formula	system	functional	remark	result
clean Cu(111)	reaction Zr(NMe2)4 → Zr(NMe2)3* + NMe2* (Zr(NMe2)4 = tetrakis(dimethylamido)zirconium) at a full inhibitor layer of acetic acid (bound by AcOH → C2H3O2* + ½ H2; 6.7 per nm²), 1.48 nm² supercell, gas pressure 10 Pa	transition-state theory on r2SCAN+rVV10	not checked against measurements; a surface atom is drawn up, over an unknown barrier; an unconfirmed saddle; the inhibitors move aside, over an unknown barrier; the product can fall back, so it assumes a further step that takes 1 s; with estimated vibrations	log10 of net reaction events per site per second at 150 °C, disregarding competing reactions -22.7; log10 of net reaction events per site per second at 250 °C, disregarding competing reactions -21.7; log10 of net reaction events per site per second at 350 °C, disregarding competing reactions -21.0
clean (100) surface of TiN	reaction HfCl4 → HfCl3* + Cl* at a full inhibitor layer of acetylacetone (enol) (bound by Hacac → C5H7O2* + ½ H2; 3.4 per nm²), less one molecule per cell,, 1.78 nm² supercell, gas pressure 10 Pa	transition-state theory on rev-vdW-DF2//r2SCAN+rVV10	not checked against measurements; from a constrained structure, not a true saddle; the rate leaves out the wait in a deeper state, so may be far too fast; the top may be a constrained point on the way into the layer; with estimated vibrations	log10 of net reaction events per site per second at 150 °C, disregarding competing reactions 4.2; log10 of net reaction events per site per second at 250 °C, disregarding competing reactions 4.1; log10 of net reaction events per site per second at 350 °C, disregarding competing reactions 3.9
clean W(110)	reaction [C2H3O2]* + MoCp2H2 → H* + [C2H3O2]MoH(C5H5)2* (MoCp2H2 = bis(cyclopentadienyl)dihydridomolybdenum) at a full inhibitor layer of acetic acid (bound by AcOH → C2H3O2* + ½ H2; 7.4 per nm²), less one molecule per cell,, 1.48 nm² supercell, gas pressure 10 Pa	transition-state theory on r2SCAN+rVV10	not checked against measurements; from a constrained structure, not a true saddle; the final products' energy is unknown; with estimated vibrations	log10 of net reaction events per site per second at 150 °C, disregarding competing reactions -88.6; log10 of net reaction events per site per second at 250 °C, disregarding competing reactions -71.9; log10 of net reaction events per site per second at 350 °C, disregarding competing reactions -60.5
OH-terminated amorphous HfO₂ (6.7 OH nm⁻²)	reaction O-H* + HfCp(OMe)3 → O-Hf(OMe)3* + CpH (HfCp(OMe)3 = (cyclopentadienyl)trimethoxohafnium) at a full inhibitor layer of bis(dimethylamino)dimethylsilane (bound by SiMe2(NMe2)2 + H* → SiC4H12N* + C2H7N; 1.7 per nm²), 1.19 nm² supercell, gas pressure 10 Pa	transition-state theory on r2SCAN+rVV10	not checked against measurements; one patch of a glass that a learned potential made; with estimated vibrations	log10 of net reaction events per site per second at 150 °C, disregarding competing reactions -8.9; log10 of net reaction events per site per second at 250 °C, disregarding competing reactions -8.7; log10 of net reaction events per site per second at 350 °C, disregarding competing reactions -8.5
clean Mo(110)	reaction HfCp2Cl2 → C10H9Cl2Hf* + H* (by C-H scission; HfCp2Cl2 = dichlorobis(cyclopentadienyl)hafnium), 1.12 nm² supercell, gas pressure 10 Pa	transition-state theory on optB88-vdW//r2SCAN+rVV10	r2SCAN+rVV10 missed its lab check on sticking probabilities; from a constrained structure, not a true saddle; with estimated vibrations	log10 of net reaction events per site per second at 150 °C, disregarding competing reactions 4.1; log10 of net reaction events per site per second at 250 °C, disregarding competing reactions 4.1; log10 of net reaction events per site per second at 350 °C, disregarding competing reactions 4.0; log10 of net reaction events per site per second at 450 °C, disregarding competing reactions 4.0
amorphous Ta2O5 with 4.7 OH per nm²	reaction O-[C3H9Si]* + Hf(NMe2)4 → O-Hf(NMe2)3* + [C3H9Si]NMe2 (Hf(NMe2)4 = tetrakis(dimethylamido)hafnium) at a full inhibitor layer of (dimethylamino)trimethylsilane (bound by SiMe3(NMe2) + H* → SiC3H9* + C2H7N; 3.9 per nm²), 1.27 nm² cell, gas at 10 Pa	transition-state theory on r2SCAN+rVV10	not checked against measurements; from a constrained structure, not a true saddle; one patch of a glass that a learned potential made; the final products' energy is unknown; the slab has a lower form; with estimated vibrations	log10 of net reaction events per site per second at 150 °C, disregarding competing reactions -38.9; log10 of net reaction events per site per second at 250 °C, disregarding competing reactions -32.8; log10 of net reaction events per site per second at 350 °C, disregarding competing reactions -28.6
amorphous Si3N4 with 4.3 NH2 and 4.3 NH per nm²	reaction [C2H2N3]* + Hf(NMe2)4 → NMe2* + [C2H2N3]Hf(NMe2)3 (Hf(NMe2)4 = tetrakis(dimethylamido)hafnium) at a full inhibitor layer of 1,2,4-triazole (bound by triazole + NH2* → C2H2N3* + NH3; 3.4 per nm²), 1.16 nm² cell, gas at 10 Pa	transition-state theory on r2SCAN+rVV10	not checked against measurements; its edge-sharing tetrahedra may be unusually reactive; one patch of a glass that a learned potential made; the slab has a lower form; with estimated vibrations	log10 of net reaction events per site per second at 150 °C, disregarding competing reactions -14.3; log10 of net reaction events per site per second at 250 °C, disregarding competing reactions -12.9; log10 of net reaction events per site per second at 350 °C, disregarding competing reactions -11.8
clean Pt(111)	reaction Hf(NMe2)4 → Hf(NMe2)3* + NMe2* (Hf(NMe2)4 = tetrakis(dimethylamido)hafnium), 1.07 nm² supercell, gas pressure 10 Pa	transition-state theory on rev-vdW-DF2//r2SCAN+rVV10	this method missed its lab check on sticking probabilities; a higher saddle may lie on the way; crowded by its periodic images; its electronic state is in doubt; the product can fall back, so it assumes a further step that takes 1 s; with estimated vibrations	log10 of net reaction events per site per second at 150 °C, disregarding competing reactions -3.7; log10 of net reaction events per site per second at 250 °C, disregarding competing reactions -2.7; log10 of net reaction events per site per second at 350 °C, disregarding competing reactions -2.0; log10 of net reaction events per site per second at 450 °C, disregarding competing reactions -1.5
amorphous SiO2 with 4.1 OH per nm²	reaction O-[C4H12NSi]* + AlMe2(OiPr) → O-AlMe(OiPr)* + [C4H12NSi]Me (AlMe2(OiPr) = isopropoxodimethylaluminium) at a full inhibitor layer of bis(dimethylamino)dimethylsilane (bound by SiMe2(NMe2)2 + H* → SiC4H12N* + C2H7N; 2.1 per nm²), less one molecule per cell,, 1.45 nm² cell, gas at 10 Pa	transition-state theory on r2SCAN+rVV10	not checked against measurements; one patch of a glass that a learned potential made; the reference layer relaxed to a lower form; the slab has a lower form; with estimated vibrations	log10 of net reaction events per site per second at 150 °C, disregarding competing reactions -14.7; log10 of net reaction events per site per second at 250 °C, disregarding competing reactions -9.6; log10 of net reaction events per site per second at 350 °C, disregarding competing reactions -8.1
Cu2O(100) with 5.6 bridging OH per nm² (a model of copper's native oxide)	reaction Ru(PhEt)(Et-chd) → C16H21Ru* + H* (by C-H scission; Ru(PhEt)(Et-chd) = (1-ethyl-1,4-cyclohexadiene)(ethylbenzene)ruthenium), 1.43 nm² cell, gas at 10 Pa	transition-state theory on optB88-vdW//r2SCAN+rVV10	r2SCAN+rVV10 missed its lab check on sticking probabilities; a by-product's leaving isn't counted; a lower path may exist; crowded by its periodic images; the product can fall back, so it assumes a further step that takes 1 s; with estimated vibrations	log10 of net reaction events per site per second at 150 °C, disregarding competing reactions -18.8; log10 of net reaction events per site per second at 250 °C, disregarding competing reactions -18.2; log10 of net reaction events per site per second at 350 °C, disregarding competing reactions -17.9; log10 of net reaction events per site per second at 450 °C, disregarding competing reactions -17.6
OH-terminated amorphous Al₂O₃ (7.2 OH nm⁻²)	reaction O-H* + Hf(NEtMe)4 → O-Hf(NEtMe)3* + HNEtMe (Hf(NEtMe)4 = tetrakis(ethylmethylamido)hafnium), 2.22 nm² supercell, gas pressure 10 Pa	transition-state theory on rev-vdW-DF2//r2SCAN+rVV10	this method missed its lab check on sticking probabilities; an upper limit; includes a surface proton's move; no saddle was found; one patch of a glass that a learned potential made; the slab has a lower form; with estimated vibrations	log10 of net reaction events per site per second at 150 °C, disregarding competing reactions 4.1; log10 of net reaction events per site per second at 250 °C, disregarding competing reactions 4.1; log10 of net reaction events per site per second at 350 °C, disregarding competing reactions 4.0; log10 of net reaction events per site per second at 450 °C, disregarding competing reactions 4.0
bare Ru(0001)	reaction Ru(tmm)(CO)3 → C7H5O3Ru* + H* (by C-H scission; Ru(tmm)(CO)3 = tricarbonyl(trimethylenemethane)ruthenium) at a full inhibitor layer of (dimethylamino)trimethylsilane (bound by SiMe3(NMe2) → SiC5H14N* + ½ H2; 1.9 per nm²), 1.57 nm² cell, gas at 10 Pa	transition-state theory on r2SCAN+rVV10	not checked against measurements; from a constrained structure, not a true saddle; the inhibitors move aside, over an unknown barrier; the rate leaves out the wait in a deeper state, so may be far too fast; the top may be a constrained point on the way into the layer; with estimated vibrations	log10 of net reaction events per site per second at 150 °C, disregarding competing reactions -12.5; log10 of net reaction events per site per second at 250 °C, disregarding competing reactions -10.4; log10 of net reaction events per site per second at 350 °C, disregarding competing reactions -9.0
clean Co(0001)	reaction [C5H7O2]* + Ru(tmm)(CO)3 → [C5H7O2]Ru(tmm)(CO)2* + CO (Ru(tmm)(CO)3 = tricarbonyl(trimethylenemethane)ruthenium) at a full inhibitor layer of acetylacetone (enol) (bound by Hacac → C5H7O2* + ½ H2; 2.7 per nm²), less one molecule per cell,, 1.47 nm² supercell, gas pressure 10 Pa	transition-state theory on rev-vdW-DF2//r2SCAN+rVV10	not checked against measurements; other bonds change too; with estimated vibrations	log10 of net reaction events per site per second at 150 °C, disregarding competing reactions -9.0; log10 of net reaction events per site per second at 250 °C, disregarding competing reactions -4.5; log10 of net reaction events per site per second at 350 °C, disregarding competing reactions -1.4
amorphous TiO2 with 4.1 OH per nm²	reaction O-H* + RuCpEt(CO)2 → O-RuEt(CO)2* + CpH (RuCpEt(CO)2 = dicarbonyl(cyclopentadienyl)(ethyl)ruthenium), 1.46 nm² cell, gas at 10 Pa	transition-state theory on optB88-vdW//r2SCAN+rVV10	r2SCAN+rVV10 missed its lab check on sticking probabilities; a higher saddle may lie on the way; one patch of a glass that a learned potential made; with estimated vibrations	log10 of net reaction events per site per second at 150 °C, disregarding competing reactions -5.1; log10 of net reaction events per site per second at 250 °C, disregarding competing reactions -3.9; log10 of net reaction events per site per second at 350 °C, disregarding competing reactions -3.0; log10 of net reaction events per site per second at 450 °C, disregarding competing reactions -2.5
clean (110) surface of NiAl	reaction H2 → H* + H*, 0.92 nm² supercell, gas pressure 10 Pa	transition-state theory on rev-vdW-DF2//r2SCAN+rVV10	r2SCAN+rVV10 missed its lab check on barriers; assumes that the H is carried off	log10 of net reaction events per site per second at 150 °C, disregarding competing reactions 1.1; log10 of net reaction events per site per second at 250 °C, disregarding competing reactions 1.5; log10 of net reaction events per site per second at 350 °C, disregarding competing reactions 1.8; log10 of net reaction events per site per second at 450 °C, disregarding competing reactions 2.1
Si0.5Ge0.5(100)-(2×1), with one H on each dimer atom	reaction AsH3 → AsH2* + H* (opening one of the surface's Si-Ge bonds), 1.22 nm² cell, gas at 10 Pa	transition-state theory on ωB97M-V//r2SCAN+rVV10	r2SCAN+rVV10 missed its lab check on sticking probabilities; one random arrangement of the alloy	log10 of net reaction events per site per second at 150 °C, disregarding competing reactions -20.2; log10 of net reaction events per site per second at 250 °C, disregarding competing reactions -16.1; log10 of net reaction events per site per second at 350 °C, disregarding competing reactions -13.3; log10 of net reaction events per site per second at 450 °C, disregarding competing reactions -11.3